Gd3BiO7 [P-1], (010) surface, ending in O over O and 2 O, from the bulk band edges
functional: r2SCAN meta-GGA
VBM depth below vacuum: 6.07 eV

Ba2Sb3(010) surface [P2_1/c, No. 14], Sb termination above Sb (out of BaSb), Ba (out of BaSb) and Sb, from the bulk band edges
functional: HSE06 hybrid DFT
EA: 3.02 eV

Bi2GeSe4(0001) surface [R-3m, No. 166], Se termination above Bi, from the bulk band edges
functional: r²SCAN+rVV10
EA: 4.91 eV

Ni3Se4O10Cl2(11-1) surface [C2/m, No. 12], Cl termination above Ni, from the bulk band edges
functional: r²SCAN+U
EA: 3.39 eV

LiMg4Os2H13 [P63/mmc], Mg on Os's site
functional: HSE06 hybrid DFT
(2+/0) thermodynamic transition level above the valence band edge: 2.46 eV
(2+/0) thermodynamic transition level below the conduction band edge: 2.13 eV

CdCu2GeTe2Se2 [C2, No. 5], Mg_Cu, at the defect's most favorable μ limit
functional: r²SCAN+rVV10 with HSE06 band edges
formation energy ΔE_f with the Fermi level at the center of the bandgap: 0.79 eV

Sn4Ni3(001) surface [C2/m, No. 12], Ni termination above Sn
functional: r2SCAN meta-GGA
Ni surface-atom displacement along the outward normal, referenced to the slab center: -0.25 Å

fcc La [Fm-3m], (110) surface, ending in La over La
functional: r2SCAN meta-GGA
La surface-atom displacement along the outward normal, referenced to the slab center: -0.12 Å